transition-state theory on r2SCAN+rVV10 run on bare Mo(110), reaction MoO2Cl2 → MoOCl2* + O* at a full inhibitor layer of butylamine (bound by BuNH2 → C4H10N* + ½ H2; 5.9 per nm²), less one molecule per cell,, 1.54 nm² cell, gas at 10 Pa (remark: not checked against measurements; from a constrained structure, not a true saddle; the top may be a constrained point on the way into the layer; with estimated vibrations) finished: log10 of the reactive sticking probability at 400 °C = -0.1
transition-state theory on rev-vdW-DF2//r2SCAN+rVV10 run on bare TiN(100) surface, reaction RuO4 → RuO3* + O* at a full inhibitor layer of acetylacetone (enol) (bound by Hacac → C5H7O2* + ½ H2; 3.4 per nm²), less one molecule per cell,, 1.78 nm² cell, gas at 10 Pa (remark: not checked against measurements; from a constrained structure, not a true saddle; its electronic state is in doubt; other bonds change too; with estimated vibrations) finished: log10 of the reactive sticking probability at 250 °C = 0.0
transition-state theory on rev-vdW-DF2//r2SCAN+rVV10 run on bare W(110), reaction HfCpCl3 → Hf(C5H5)Cl2* + Cl* (HfCpCl3 = trichloro(cyclopentadienyl)hafnium) at a full inhibitor layer of (dimethylamino)trimethylsilane (bound by SiMe3(NMe2) → SiC5H14N* + ½ H2; 2.0 per nm²), less one molecule per cell,, 1.48 nm² cell, gas at 10 Pa (remark: not checked against measurements; an upper limit; with estimated vibrations) finished: log10 of the reactive sticking probability at 250 °C = 0.0